{"formula": "V_Al near the interfaces of SiO₂ on polar-terminated Al₀.₂₅Ga₀.₇₅N", "case": "5.9 Å into the Al₀.₂₅Ga₀.₇₅N from interface 1, the metal face, (0001), of Al₀.₂₅Ga₀.₇₅N against SiO₂, site bonded to 4 N", "xc": "r²SCAN", "remark": "one site in one model; a broken-symmetry spin state; the same calculation in HSE06 missed its lab check", "Hubbard U of the defect level, U_eff, with q = 0 as the middle charge state [eV]": 0.50}
{"formula": "amorphous In-Ga mixed oxide with a molar In-to-Ga ratio of 1:2", "case": "In atom (neighbours O at 2.15, 2.24, 2.25, 2.26 and 2.33 Å; H at 1.77 Å; nearest metal Ga at 3.29 Å; 1.77 Å from the defect) at interstitial H (charge -1; as H on metal; nearest metals In at 1.8 Å, Ga at 2.3 Å, Ga at 2.5 Å, In at 3.0 Å and In at 3.1 Å)", "xc": "LAK on r²SCAN geometries", "remark": "such values missed their lab check, which had only other elements; a learned potential made the glass; usually not the lowest form at this charge; the sign means little, as η is near 1", "nuclear quadrupole interaction constant C_Q(¹¹⁵In) [MHz]": 262, "electric-field-gradient (EFG) asymmetry η": 0.96}
{"formula": "V_O+F near the a-Al₂O₃/SnO(001) interface", "case": "2.7 Å deep in SnO, measured from interface 1", "xc": "HSE06+D3(BJ)", "remark": "one site in one model; includes a wider rearrangement of the stack; a lower state of another sort isn't counted; not checked against measurements", "F binding energy (positive if bound) relative to interstitial F 5.5 Å into SnO, Fermi level at the SnO VBM [eV]": 0.10, "fluorine binding energy (> 0 if bound) relative to the interstitial 5.5 Å within SnO, E_F at mid-gap of SnO [eV]": 0.34, "E_b (positive = bound) vs. F_i at 5.5 Å depth in SnO, E_F = E_CBM of SnO [eV]": 0.45}
{"formula": "HfO2", "sg": "Pca21", "case": "W on Hf's site, charge -3, spin 1/2, about C1 symmetry, nucleus: Hf with 7 O at 2.03 to 2.28 Å, 3.04 Å from the atom with the most spin", "xc": "DD-PBE0 on HSE06 geometries", "remark": "the electron may be partly the host's own", "Voronoi atomic spin population ρ [electrons]": -0.002}
{"formula": "interstitial hydrogen close to the interface between HfO₂ and GaN(0001)", "case": "2.5 Å into GaN, measured from its Ga-face (0001) junction with HfO₂ (interface 1), N coordination 1 at defect charge +1, Ga coordination 3 at defect charge -1", "xc": "HSE", "remark": "one site in one model; this method missed its lab check", "Hubbard U of the defect level, U_eff, with q = 0 as the middle charge state [eV]": -1.89}
{"formula": "amorphous Ga-Zn mixed oxide with a molar Ga-to-Zn ratio of 1:5", "case": "O atom (neighbours Zn at 1.95 Å (which has 4 O), Zn at 1.97 Å (4 O), Zn at 1.99 Å (4 O), Zn at 2.01 Å (4 O); 2.16 Å from the defect) at an O vacancy (charge +2; the missing O was bonded to 4 Zn; nearest metals Zn at 2.1 Å, Zn at 2.4 Å, Zn at 2.5 Å, Zn at 2.5 Å and Zn at 3.0 Å)", "xc": "r²SCAN", "remark": "such values missed their lab check; a learned potential made the glass", "electric quadrupole coupling constant C_Q of the O-17 nucleus [MHz]": -1.20, "electric-field-gradient (EFG) asymmetry η": 0.66}
{"formula": "bare (1-102) surface of α-Al₂O₃", "case": "ordered monolayer of the sulfonic acid C10H5F17O3S (R-SO3H → RSO3* + H*, R = 1H,1H,2H,2H-perfluorodecyl, H* on a surface anion)", "xc": "r²SCAN+rVV10 on rev-vdW-DF2 geometries", "remark": "not checked against measurements; a small difference, which magnifies errors", "reaction energy ΔE_r per molecule inserted into the monolayer (from 2.05 to 2.74 molecules/nm², negative if downhill) [eV]": -4.4, "reaction energy ΔE_r per molecule inserted into the monolayer (from 2.74 to 3.08 molecules/nm², negative if downhill) [eV]": -3.8}
{"formula": "low-density amorphous SiO₂ network", "case": "reaction Si-O + HCl → Si-Cl + H-O of one molecule with one Si-O bond, at a typical Si–O–Si linkage of 127°, breaking bond 1.63 Å, target Si bonded to 4 O, leaving O to 2 Si", "xc": "transition-state theory on r²SCAN+rVV10", "remark": "not checked against measurements; the glass is a bond-switching model; rough, as the saddle's unstable mode wasn't resolved; no tunnelling or back reaction", "base-10 logarithm of the ZPE-inclusive rate prefactor in s⁻¹ at 25 °C": 10.4, "log10(k/s⁻¹) at 400 °C, with the molecule already next to the bond": -4.4, "common logarithm of the rate per bond in s⁻¹ at sorption equilibrium with 1 bar of gas at 400 °C": -8.2, "base-10 logarithm of the ZPE-inclusive rate prefactor in s⁻¹ at 400 °C": 11.0, "log10(k/s⁻¹) at 900 °C, with the molecule already next to the bond": 2.3, "common logarithm of the rate per bond in s⁻¹ at sorption equilibrium with 1 bar of gas at 900 °C": -2.4}
{"formula": "solid Hf(C8H13O3)4 (C8H13O3 has SMILES CC([O-])=CC(=O)OC(C)(C)C)", "case": "hypothetical molecular crystal, I41/a, primitive cell containing 2 f.u., structure prototype: the Zr analog", "xc": "r²SCAN-D4//rev-vdW-DF2", "remark": "the same calculation in rev-vdW-DF2 missed its lab check on differences between like compounds; melting and decomposition are ignored; this method overstates metal-organics' vapor pressures, on average over tenfold; a very soft mode may overstate the entropy and pressure", "log10(p_vap/Pa) at 25 °C": -8.4, "log10(p_vap/Pa) at 200 °C": 2.6, "log10(p_vap/Pa) at 300 °C": 5.8}
{"formula": "P42/nmc tetragonal ZrO₂ containing 12.5% lanthanum and 6.25% molybdenum on the metal sites", "case": "σ = 0, single SQS configuration, Zr₂₆La₄Mo₂O₆₄", "xc": "GGA-PBEsol", "remark": "the same calculation in r2SCAN+rVV10 missed its lab check; the tetragonal cell is distorted, and is tetragonal only on average", "energy above the polar orthorhombic phase (Pca2_1) [meV per formula unit]": -34.4}
{"formula": "reaction Ti(N(CH3)2)2Cl2* → Ti(N(CH3)2)2Cl* + Cl* on Si-terminated C54-TiSi2(111) precovered with 17.6 Ti per nm²", "case": "periodic surface cell of 1.36 square nanometres", "xc": "harmonic transition-state theory on r²SCAN+rVV10//rev-vdW-DF2", "remark": "the same calculation in rev-vdW-DF2 missed its lab check on clean surfaces' barriers; the program warned about an electronic state; an adsorbed state may be short-lived; it may split as it lands; may be too fast, as any rise to the separated fragments isn't counted", "lg(k_fwd/s⁻¹) at 200 °C": 11.2, "lg(k_fwd/s⁻¹) at 300 °C": 11.6, "lg(k_fwd/s⁻¹) at 400 °C": 11.9}
{"formula": "amorphous indium gallium zinc oxide with an atomic ratio of In:Ga:Zn = 1:4:1", "case": "In atom (bonded to 5 O; 2.97 Å from the defect) at interstitial H (charge -1; as a hydroxyl; nearest metals Ga at 2.4 Å, Ga at 2.7 Å, In at 2.8 Å, In at 3.0 Å and Ga at 3.1 Å)", "xc": "HSE06 on r²SCAN geometries", "remark": "such values missed their lab check, which had only other elements; a learned potential made the glass; metals trap two of the electrons, and in HSE06 such forms are almost never as stable as charge +1; the sign means little, as η is near 1", "nuclear quadrupole interaction constant C_Q(¹¹⁵In) [MHz]": 145}
{"formula": "MgO", "sg": "Fm-3m", "case": "Sc on Mg's site next to a vacancy of O, charge +1, atom: Mg with 5 O at 2.06 to 2.14 Å, 2.1 Å from the defect", "xc": "r²SCAN ΔSCF", "remark": "such values missed their lab check, which had only other elements; the frozen core may make Mg's shifts 10 to 20% too large", "Mg 2p core-level shift relative to the perfect crystal [eV]": 0.05, "Mg 2p initial-state CLS vs. defect-free bulk [eV]": 0.43, "core-hole screening component of the magnesium 2p XPS chemical shift vs. the defect-free crystal [eV]": -0.38}
{"formula": "gallium phosphide", "case": "S_{P}–Hᵢ pair, charge 0, C3v symmetry, local vibrational mode: the highest of 3 found about its light atoms, mainly a stretch of Ga-H", "xc": "r²SCAN", "remark": "the neighbours' giving way would lower it by roughly 2%", "1D anharmonic fundamental frequency along this mode [1/cm]": 1635, "anharmonic wavenumber of the first overtone [1/cm]": 3215, "anharmonic fundamental frequency with H replaced by D [1/cm]": 1174, "hydrogen-to-deuterium ratio of anharmonic vibrational wavenumbers": 1.393, "anharmonic frequency shift relative to the harmonic value [%]": -3.5}
{"formula": "aqueous conversion of [Ce(C4H4O5)(H2O)6]⁺ (tricapped trigonal prismatic, doublet, ligand bound by 1 alcohol OH and 2 carboxyl O, protonated at coordinated alcohol O) to [Ce(C4H4O5)(H2O)6]⁺ (square antiprismatic, doublet, ligand bound by 2 carboxyl O, protonated at alcohol O)", "case": "ligand, in any protonation state: L-malate", "xc": "ωB97M-V/SMD//B3LYP-D4 with no outer waters", "remark": "not checked against measurements", "ΔG°(25 °C) [kJ mol⁻¹]": 10.5}
{"formula": "the reaction MoCl4* → MoCl3* + Cl* on Mo(110) precovered with 10.7 CO per nm²", "case": "1.12 nm² cell", "xc": "harmonic transition-state theory on rev-vdW-DF2", "remark": "this method missed its lab check on clean surfaces' barriers; the saddle has no imaginary mode on a rigid slab; may be too fast, as any rise to the separated fragments isn't counted", "log10 γ (reaction probability per gas-phase collision with the surface, no blocking by the layer, 300 °C)": -0.1}
{"formula": "amorphous-phase SnO₂", "case": "one Ar atom, at one cell's bottleneck, in a ring of 5 Sn and 5 O atoms, centred 1.59 Å from the nearest atom of the undisturbed glass, closest contact Ar to O 2.43 Å, at the transition state", "xc": "r²SCAN+rVV10", "remark": "a learned potential made the glass; bonds of the glass change; a lower path may be missing", "highest harmonic vibrational wavenumber of the guest in the rigid glass [1/cm]": 340, "2nd largest harmonic wavenumber of the guest species with the host immobilized [1/cm]": 230}
{"formula": "Si", "sg": "Fd-3m", "case": "Rh on Si's site at the Frank partial of vacancy type, Burgers vector 1/3⟨111⟩, line along ⟨110⟩, fault plane (111), core structure: 5/7 ring, with every atom fourfold, one defect per 15.4 Å of line", "xc": "r²SCAN", "remark": "not checked against measurements", "(+1/0) transition level above the bulk valence band maximum for the defect at the dislocation core [eV]": 0.19, "charge transition level ε(+1/0) in the bulk, relative to the VBM [eV]": 0.43, "charge transition level ε(0/-1) in the bulk, relative to the VBM [eV]": 0.72}
{"formula": "initially clean GaAs(110) after adsorption of 13.3 F atoms per nm²", "case": "in-plane supercell area: 1.35 nm2", "xc": "r²SCAN+rVV10", "remark": "a rebuilt layer, which a real surface needn't reach", "mean Bader charge on the unmodified surface, lifted Ga bonded to 6 added F [e]": 0.68, "mean Bader charge on the modified surface, lifted Ga bonded to 6 added F [e]": 2.18}
{"formula": "rhombohedral BaTiO3", "sg": "R3m", "case": "Mo on Ti's site, with the pure elements as reservoirs", "xc": "HSE", "remark": "a hybrid suits this metal reservoir poorly; not checked against measurements", "E_form (E_F at midgap) [eV]": 2.85, "defect charge state q (E_F at midgap) [e]": 2, "defect formation energy of the +2 charge state for E_F at the valence band edge [eV]": -1.31, "defect formation energy of the +1 charge state for E_F at the valence band edge [eV]": 1.29, "defect formation energy of the 0 charge state for E_F at the valence band edge [eV]": 4.17, "defect formation energy of the -1 charge state for E_F at the valence band edge [eV]": 7.12}
{"formula": "surface decomposition of CH₂CHC* to CHCHC* + H* on the Al termination of Ni₂Al₃(10-11)", "xc": "RPBE//rev-vdW-DF2", "remark": "not checked against measurements", "reaction energy relative to isolated adsorbed species, without coadsorbate interactions [eV]": 0.02}
{"formula": "carbon", "sg": "Fd-3m", "case": "Mg_{C}–Hᵢ pair, Cs geometry, charge q = -1", "xc": "RPBE at r²SCAN's lattice", "remark": "may depend on the cell's size and k-points", "length of the defect's H-C bond [Å]": 1.056, "length of the defect's Mg-H bond [Å]": 1.539}
{"formula": "Si₀.₅Ge₀.₅(100)-(2 × 1) with singly H-capped dimer atoms and 6.5 × 10¹⁴ cm⁻² of H replaced by Cl", "case": "recoil ejection of GeCl from the surface, kick away from the surface along its normal, on GeCl as a whole, 2 Ge-Ge and 1 Ge-Si anchoring bonds, Ge 2.05 Å below the topmost atom, 1.22 nm² cell, 0 K", "xc": "r²SCAN molecular dynamics", "remark": "not checked against measurements; the threshold for a recoil of one of its atoms alone could be quite different", "minimum recoil energy for ejection [eV]": 6.81, "ratio of threshold recoil energy to frozen-atom removal energy": 1.34}
{"formula": "anatase TiO2", "sg": "I41/amd", "case": "Ge on Ti's site, net spin 1 μB at charge +1 and 0 μB at charge 0", "xc": "DD-r²SCAN", "remark": "such barriers missed their lab check, and real ones can be far lower", "E_b,n (classical, CC diagram, q = +1 before capture) [eV]": 0.47}
{"formula": "gaseous GaHMeCl", "case": "name: chlorohydrido(methyl)gallium", "xc": "binary-encounter-Bethe (BEB) theory on G0W0 levels//ωB97X-D3(BJ)", "remark": "not checked against measurements", "energy of the electron-impact ionisation cross-section maximum [eV]": 71}
{"formula": "gas-phase reaction SnH₂(CH₃)₂ + H₂ → SnH₃(CH₃) + CH₄", "xc": "ωB97X-D3(BJ)", "ΔS_rxn at 298 K and 1 bar [J/(mol K)]": 10.0, "zero-point vibrational energy contribution to the heat of reaction [kJ mol⁻¹]": 13.6}
{"formula": "hydroxylated (-111) face of monoclinic-phase ZrO₂ bearing 4.5 bridging OH groups per square nanometer", "case": "Si atom (bonded to H and 3 Cl, and to 2 O of the surface) of intact adsorbed SiHCl3, surface concentration Γ = 0.75 nm⁻²", "xc": "HSE06 ΔSCF on r²SCAN+rVV10 geometries", "remark": "its lab check passed, but had no case like this; at best metastable, as a reacted form is lower; a bond of the surface opens", "E_B(Si 2p3/2) (adsorbate-free surface E_vac = 0, calibrated to one experimental line) [eV]": 106.95}
{"formula": "gas-phase reaction SiBr₄ + HN(CH₃)₂ → SiBr₃N(CH₃)₂ + HBr", "xc": "ωB97X-D3(BJ)", "R_Si–Br (reacting bond in reactant 1) [Å]": 2.18, "Mayer bond order in reactant 1 of the Si–Br bond involved in the reaction": 1.26, "Hirshfeld charge of Si in the first reactant [e]": 0.25, "internuclear distance of the reacting H–N bond in the second reactant [Å]": 1.01, "second-reactant Mayer bond order for the H–N bond that undergoes reaction": 0.98}
{"formula": "amorphous In-Ga-Zn oxide (In:Ga:Zn = 3:2:1)", "case": "O atom (bonded to 2 In, 1 Ga and 1 Zn; 2.52 Å from the defect) at an O vacancy holding one H (charge -1; as H on metal; the missing O was bonded to 1 In, 2 Ga and 1 Zn; nearest metals Ga at 1.8 Å, In at 1.9 Å, Ga at 2.3 Å, Zn at 2.3 Å and Ga at 3.5 Å)", "xc": "LAK on r²SCAN geometries", "remark": "such values missed their lab check; a learned potential made the glass; metals trap two of the electrons, and in HSE06 such forms are almost never as stable as charge +1", "electric quadrupole coupling constant C_Q of the O-17 nucleus [MHz]": 2.18}
{"formula": "wurtzite AlN", "sg": "P63mc", "case": "Cl on N's site, net spin 1 μB at charge +1 and 0 μB at charge 0, in a metastable form at charge 0", "xc": "HSE", "remark": "such barriers missed their lab check, and real ones can be far lower", "E_b,n (classical, CC diagram, q = +1 before capture) [eV]": 0.08, "Marcus barrier height for electron trapping at the defect with charge +1 [eV]": 0.09}
{"formula": "amorphous In-Ga oxide (In:Ga = 3:1)", "case": "In atom (bonded to 5 O at 2.04 to 2.20 Å), defect-free, quenched sample 6", "xc": "HSE06 on r²SCAN geometries", "remark": "such values missed their lab check, which had only other elements; a learned potential made the glass", "nuclear quadrupole interaction constant C_Q(¹¹⁵In) [MHz]": 296}
{"formula": "threefold-coordinated C with one dangling bond and three C neighbours, near the SiO₂/diamond(111) interface", "case": "0.7 Å into the diamond from interface 1, total charge 0, reaction: C• + HF → C-F + H", "xc": "HSE06 + transition-state theory with a kT/h prefactor", "remark": "one path at one site in one model; not checked against measurements", "log10 of the ZPE-corrected forward rate constant in s⁻¹ at 125 °C": -25.0, "log10 of the ZPE-corrected forward rate constant in s⁻¹ at 400 °C": -9.3, "common logarithm of the zero-point-corrected back-reaction rate in s⁻¹ at 125 °C": -0.6, "common logarithm of the zero-point-corrected back-reaction rate in s⁻¹ at 400 °C": 5.2}